We ran r²SCAN on CaAlSi2 [P-3m1, #164] and found that its elastic shear modulus is 39.9 GPa, its Young's modulus E is 98.9 GPa, its Poisson ratio (ν) is 0.24, its crystal density is 2.43 g/cm³, its hydrostatic bulk modulus is 60.3 GPa and its universal anisotropy factor AU is 0.65.
When Ba3Be2O5 [P2_1/c, #14] is calculated with r²SCAN, the electron band mass is 0.58 m_e.
We ran r²SCAN on CsAg2GaF6 [R-3, #148] and found that its effective mass of electrons in the (001) plane is 0.48 m_e and its electron effective mass me* along the c direction is 0.52 m_e.
We ran r²SCAN on CaAgZn2 [Cmcm, #63] and found that its C44 is 20.7 GPa, its C55 is 27.3 GPa and its C66 is 15.1 GPa.
We ran r²SCAN on Cu4Au4Zn [I4/mmm, #139] and found that its mean net atomic charge of Cu from Bader analysis is 0.26 e, its mean net atomic charge of Au from Bader analysis is -0.39 e and its mean net atomic charge of Zn from Bader analysis is 0.52 e.
We ran r²SCAN shifted to the HSE06 gap on Cu3SbS3 [P2_12_12_1, #19] and found that its calculated E_onset − Eg is 0.31 eV, its direct absorption onset at α = 10 μm⁻¹ is 2.74 eV, its direct optical absorption coefficient α at λ = 589 nm is 0.00 per μm and its ideal solar cell efficiency for a 0.5 μm thick absorber with direct absorption only is 14.4 %.
When MgCoO3 [Pnma, #62] is calculated with HSE06, the calculated lowest direct bandgap is 1.57 eV.
We ran r²SCAN on Zr5Co2Ga [I4/mcm, #140] and found that its mean atomic volume is 18.9 A^3/atom.